Computed values

Crystal & Functional & Remark & E(TS) on oxide with the co-reactant [eV] \\
\hline
HF + O=C(O)C(Cl)(Cl)Cl (235 °C, 20000 Pa) & B3LYP-D3(BJ) & the pressure is the additive's, beside 1,000 Pa of HF & 0.22 \\
HF with CC(F)(F)C(=O)O, 145 °C, 3000 Pa & B3LYP-D3(BJ) & the pressure is the additive's, beside 1,000 Pa of HF & 0.24 \\
HF with O=C(O)C(F)(F)Cl, 170 °C, 15000 Pa & B3LYP-D3(BJ) & the pressure is the additive's, beside 1,000 Pa of HF & 0.22 \\